- Ti-doped polar orthorhombic Hf0.5Zr0.5O2 (Pca2₁) with Ti on 6.25% of cation sites, no applied stress, random alloy modelled by one Hf15Zr15Ti2O64 SQS, single-domain, axis convention: 1 the longest axis, 3 parallel to P on the fluorite-referenced branch: DFT-LDA (remark: not checked against measurements) piezoelectric stress coefficient e33 -1.69 C/m2, piezoelectric stress coefficient e31 -1.61 C/m2, piezoelectric stress coefficient e32 -1.71 C/m2, piezoelectric stress coefficient e15 -0.28 C/m2, piezoelectric stress coefficient e24 0.80 C/m2
- beta-Si3N4, O_i–O_i complex, charge -2, on the N site with 3 Si at 1.73 to 1.74 Å, atom: O with 2 Si at 1.61 to 1.76 Å, part of the defect: PBEsol ΔSCF on r2SCAN geometries (remark: such values missed their lab check) O 1s core-level binding energy shift relative to substitutional O on the N site in charge state +1 -4.17 eV
- Si + Ba system (two neutral atoms in free space), collision treated classically, repulsive wall only, lowest state found, as a function of relative translational energy: scalar-relativistic LDA (remark: not checked against measurements) σ_m at 100 eV 4.60 Å², σ_m at 300 eV 2.62 Å², σ_m at 1000 eV 1.28 Å², σ_m at 3000 eV 0.606 Å²
- C6* (chain) → 2 CCC* on Si-terminated NbSi2(10-12), chain-C6: a chain of bare carbon atoms: optB88-vdW//rev-vdW-DF2 (remark: the same calculation in rev-vdW-DF2 missed its lab check; the surface itself rearranges) transition-state energy relative to the adsorbed reactant 1.62 eV
- gaseous FeCl2(CO)4, name: tetracarbonyldichloroiron: B2GP-PLYP-D3(BJ)//ωB97X-D3(BJ) electronic energy of the quintet relative to the singlet 0.80 eV
- the gas-phase reaction GeCl3(O2CH) → GeCl3 + O2CH: a collision-limit estimate on PBE0-D3(BJ) (remark: not checked against measurements) log10(k∞,max/s⁻¹) at 200 °C -18.5, log10(k∞,max/s⁻¹) at 300 °C -11.9, log10(k∞,max/s⁻¹) at 400 °C -7.3
- OH-terminated m-HfO2(-111) (terminal OH: 2.3 nm⁻², bridging OH: 2.3 nm⁻²), W atom (bonded to 6 F, and to 2 O of the surface) of intact adsorbed WF6, surface concentration Γ = 0.76 nm⁻²: HSE06 ΔSCF on r2SCAN+rVV10 geometries (remark: its lab check passed, but had no case like this; its calibration, in a metal, may not carry over; less sure, as electrons probably drifted into a level that the hole pulls down; functionals disagree widely; less sure for a transition metal in a compound) W 4f7/2 BE (vs. E_vac of the adsorbate-free surface, one-point calibration to experiment) 43.24 eV
- hydrogen-terminated Si(001)-2×1 surface, reaction GeH3SiH3(g) + H* → GeH3* + SiH4(g) (exchange with a surface group; the molecule's Ge atom gives one of its own H atoms to the leaving group, and takes the surface's) at a surface Ge atom next to Ge, simulation cell of area 2.36 nm²: transition-state theory on rev-vdW-DF2//r2SCAN+rVV10 (remark: not checked against measurements) log10(k/s⁻¹) from the adsorbed state at 800 °C 6.8
- gas-phase dissociative ionization e⁻ + Ti(C5Me5)(OMe)2 → Ti(C5Me5)(OMe)⁺ + OCH3 + 2 e⁻: ωB97M-V//ωB97X-D3(BJ) (remark: not checked against measurements) 0 K thermochemical limit for the reaction 9.93 eV
- Ti(0001) with 7.6×10¹⁴ F/cm² on its terrace, etch step *TiF + *F → TiF2(g) (the Ti is an adatom, and takes F from the terrace), cell area 1.19 nm²: RPBE//r2SCAN+rVV10 (remark: not checked against measurements; its electronic state is in doubt; r2SCAN+rVV10's magnetism here may be an artefact; the initial surface has a lower form; the open-shell product is less sure) effective barrier including desorption, defined as the largest rise from any state to a later state 3.12 eV
- SiClI2(a) → SiClI(a) + I(a) on NiSi(111)-Ni/Si: harmonic transition-state theory on rev-vdW-DF2 (remark: this method missed its lab check on barriers) log10 of the forward rate constant in s⁻¹ at 200 °C 12.0, log10 of the forward rate constant in s⁻¹ at 300 °C 12.1, log10 of the forward rate constant in s⁻¹ at 400 °C 12.2
- a-Ga-Zn-O (cation ratio Ga:Zn = 2:1), O atom (neighbours Ga at 1.82 Å (which has 4 O), Ga at 1.90 Å (3 O), Ga at 1.90 Å (4 O); 2.93 Å from the defect) at an O vacancy holding one H (charge 0; as H on metal; the missing O was bonded to 3 Ga; nearest metals Ga at 1.6 Å, Ga at 1.9 Å, Ga at 2.1 Å, Ga at 3.6 Å and Ga at 3.6 Å): r²SCAN (remark: a learned potential made the glass; this form is never the stable one in HSE06) s contribution to the local spin moment in the PAW sphere 0.010 electrons, atomic p spin population (PAW sphere) 0.076 electrons
- bare (110)-oriented molybdenum surface, ordered monolayer of the thiol C8H18S (R-SH → RS* + ½ H2, R = octyl), molecular coverage 3.58 nm⁻², 1 per periodic cell: optB88-vdW on rev-vdW-DF2 geometries (remark: this kind of calculation missed its lab check; such changes were mostly too negative; noisy by about 0.05 eV) ΔWF upon coating -1.56 eV
- ZrN [Fm-3m, no. 225]: r²SCAN (remark: not checked against measurements) bulk ballistic G/A along [001] (T = 300 K) 1.05 ×10¹⁵ S/m²
- Cu(111) with no preadsorbed species, band of the twist of CH2 bonded to C and S (mixed with the rock of CH3 bonded to C; the higher in wavenumber of 2 such; one mode per cell) at the reacting site after the step EtSH → SEt* + H* (EtSH dissociates at a bond to H), simulation cell of 0.9 nm²: r2SCAN+rVV10 (remark: not checked against measurements; the product may have lower forms) IR intensity per cell with the field normal to the surface 0.0 km/mol
- dissociation of adsorbed NO into adsorbed N and O on Ru(10-15): harmonic transition-state theory on RPBE//rev-vdW-DF2 log10 of the forward rate constant in s⁻¹ at 200 °C 12.6, log10 of the forward rate constant in s⁻¹ at 300 °C 12.7, log10 of the forward rate constant in s⁻¹ at 400 °C 12.7, log10 of the backward rate constant in site⁻¹ s⁻¹ at 300 °C and unit coverages -6.8
- glassy InGaZnO4, O atom (bonded to 1 In and 2 Ga; to 1 In, 2 Ga and 1 Zn without the defect; 2.53 Å from the defect) at an O vacancy holding one H (charge +1; as H on metal; the missing O was bonded to 1 In, 1 Ga and 1 Zn; nearest metals Zn at 1.9 Å, Ga at 2.0 Å, In at 2.2 Å, Ga at 2.6 Å and Ga at 2.9 Å): LAK on r2SCAN geometries (remark: such values missed their lab check; a learned potential made the glass) ¹⁷O quadrupolar coupling constant C_Q 4.66 MHz
- amorphous TiO2 with 4.1 OH per nm², reaction BuPO3H2* → BuPO3H2 at a full inhibitor layer of butylphosphonic acid (bound by BuPO3H2 + OH* → PC4H10O3* + H2O; 3.4 per nm²), 1.46 nm² cell: r2SCAN+rVV10 (remark: this method missed its lab check on layers' densities and losses; from a constrained structure, not a true saddle; one patch of a glass that a learned potential made) activation energy (E_act) 0.05 eV
- aqueous cleavage of the Si-O bond of SiF3-OSi(CH3)3 (a cluster model of a silylated oxide or low-k film) by F⁻, plus 3 explicit H2O, etchant conc. 1 M, proceeding associatively: B3LYP-D4/C-PCM (remark: this method missed its lab check) Gibbs free energy rise ΔG (25 °C, between the two barrier-defining points of ωB97M-V) 42.6 kJ/mol
- glassy In2O3, O atom (bonded to 3 In; 2.92 Å from the defect) at an O vacancy holding one H (charge +1; as H on metal; the missing O was bonded to 4 In; nearest metals In at 2.0 Å, In at 2.5 Å, In at 2.6 Å, In at 3.0 Å and In at 3.7 Å): LAK on r2SCAN geometries (remark: such values missed their lab check; a learned potential made the glass) ¹⁷O quadrupolar coupling constant C_Q 5.20 MHz
- wurtzite ZnO containing 41.7 at.% magnesium relative to total cations, unstressed, disorder represented by a single Zn28Mg20O48 quasirandom cell: r²SCAN (remark: not checked against measurements) √(C_33^D/ρ) 6.96 km/s
- the gas-phase reaction MoCl5 + Si(CH3)(OSiH3)3 → Mo(CH3)Cl4 + SiCl(OSiH3)3, second reactant: a molecular model of a methyl; surface modeled: a low-k organosilicate: ωB97X-D3(BJ) length of the reacting Mo–Cl bond in the first reactant 2.28 Å, Mayer bond order in reactant 1 of the Mo–Cl bond involved in the reaction 1.13, q_Hirshfeld(Mo) in the first reactant 0.65 e, r(Si-C) for the reacting bond of reactant 2 1.84 Å, Si–C Mayer bond order in the second reactant (reacting bond) 1.22, Hirshfeld charge of the reacting Si atom in the second reactant 0.57 e
- AlN(0001) with θ(NH2) = 0.75 and θ(NH3) = 0.25 per top-layer Al atom, reaction N-H* + HfCl4 → N-HfCl3* + HCl, supercell area of 1.00 nm²: r2SCAN+rVV10 (remark: this method missed its lab check on barriers; the polar slab has an unscreened field) activation energy E_a referenced to the adsorbed state 1.03 eV, apparent activation energy relative to the separated reactants -0.66 eV
- monoclinic ZrO2 [P21/c, no. 14], C_O–H_i complex, charge +3, at a 3-fold site of O, C1 symmetry, local vibrational mode: the 2nd highest of 5, a bend or wag of H across its bond to C: PBEsol at r2SCAN's lattice harmonic frequency ω 1359 1/cm
- amorphous indium gallium zinc oxide with an atomic ratio of In:Ga:Zn = 1:3:2, H atom (neighbours Zn at 1.68 Å (which has 3 O), Ga at 1.73 Å (3 O); nearest O at 2.58 and 2.83 Å) at an O vacancy holding one H (charge 0; as H on metal; the missing O was bonded to 2 Ga and 1 Zn; nearest metals Ga at 1.6 Å, Ga at 1.9 Å, Zn at 2.2 Å, Ga at 3.2 Å and Ga at 3.3 Å): LAK on r2SCAN geometries (remark: not checked against measurements; a learned potential made the glass; this form is never the stable one in HSE06) A_iso(¹H) 223 MHz, principal value of A(¹H) with the smallest magnitude 218 MHz, principal hyperfine parameter A_ii of ¹H (second largest in magnitude) 219 MHz, largest-magnitude eigenvalue of the ¹H hyperfine matrix 233 MHz
- low-cristobalite SiO2(101) carrying 4.9 single silanol (≡Si–OH) sites per nm², etch step (*CH2)(*O)2SiF + HCl(g) → (*CH2)(*O)SiClF + *OH (HCl breaking the Si-O back bond; CH2 in place of one of the site's O neighbours), in-plane cell area of 1.63 nm²: transition-state theory on rev-vdW-DF2//r2SCAN+rVV10 (remark: r2SCAN+rVV10 missed its lab check on barriers) log10 of the elementary-step rate per free surface site in s⁻¹ from the gas at p = 1 Torr and T = 25 °C -17.7, log10 of the elementary-step rate per free surface site in s⁻¹ from the gas at p = 1 Torr and T = 250 °C -9.1, log10 of the elementary-step rate per free surface site in s⁻¹ from the gas at p = 1 Torr and T = 600 °C -4.5, log10(k/s⁻¹) for barrier crossing from the adsorbed state at 25 °C -12.6, log10(k/s⁻¹) for barrier crossing from the adsorbed state at 250 °C -2.0, log10(k/s⁻¹) for barrier crossing from the adsorbed state at 600 °C 3.7
- rhombohedral YOF [R-3m], Ru on Y's site: r2SCAN with HSE06 band edges (remark: less sure for a partly filled d or f shell; the host's gap may be too narrow) E(2+/3+) - E_VBM 1.14 eV, E_CBM - E(2+/3+) 5.50 eV, E(+/2+) - E_VBM 2.03 eV, E_CBM - E(+/2+) 4.61 eV, E(0/+) - E_VBM 2.95 eV, E_CBM - E(0/+) 3.69 eV
- gaseous GaF2: ωB97X-D3(BJ) dipole moment 2.49 D
- Al(CH2CHCH2)(C2H5)2* → Al(CH2CHCH2)(C2H5)* + C2H5* on Al/Co-terminated CoAl(110): rev-vdW-DF2 (remark: close to its periodic image, so may depend on the cell's size; the barrier may be far too high, as the path may not begin at the reactant's lowest pose; the path may not begin at the reactant's pose) d_TS(Al-C), breaking bond 2.44 Å, rigid-slab imaginary frequency at the first-order saddle point, given as a positive number 60 1/cm, net Bader charge of the adsorbate at the transition state -0.47 e, change in forward activation energy on including zero-point energy -0.04 eV
- Si-N cleavage reaction in the SiN_x wet etch by aqueous HF (model cluster Si(NH2)3-NHSiH3), plus 3 explicit H2O, etchant conc. 1 M, proceeding associatively: PBE0-D3(BJ)/SMD//B3LYP-D4 (remark: this method missed its lab check; the change with temperature is unreliable; probably overstates the barrier, as another protonated group would leave first; ωB97M-V's Si-N barriers are far below those from measured etch rates) log10 of the pseudo-first-order Eyring rate constant per bond in s⁻¹ at 80 °C and 1 mol/L etchant 4.3
- polar orthorhombic (Pca21) HfO2 with Ta on 3.12% of the cation sites and N on 1.56% of the anion sites, stress-free, one quasi-random Hf31TaO63N cell, single domain, axis 1 the long one and 3 along the polarization as counted from fluorite: r2SCAN+rVV10 (remark: not checked against measurements) elastic stiffness C11 411 GPa, elastic stiffness C22 421 GPa, elastic stiffness C33 413 GPa, elastic stiffness C23 136 GPa, elastic stiffness C13 120 GPa, elastic stiffness C12 157 GPa
- amorphous Al2O3 with 7.2 OH/nm², Mo(CO)6 adsorbed on a full inhibitor layer of aniline (bound by aniline + OH* → C6H6N* + H2O; 4.5 per nm²), less one molecule per cell,, supercell area of 1.11 nm²: transition-state theory on optB88-vdW//r2SCAN+rVV10 (remark: not checked against measurements; one patch of a glass that a learned potential made; the slab has a lower form; with estimated vibrations) Arrhenius activation energy E_a,des for desorption of the intact molecule, T = 250 °C 0.51 eV, log10(k_des/s⁻¹) for molecular desorption at 150 °C 10.4, log10(k_des/s⁻¹) for molecular desorption at 250 °C 11.5, log10(k_des/s⁻¹) for molecular desorption at 350 °C 12.3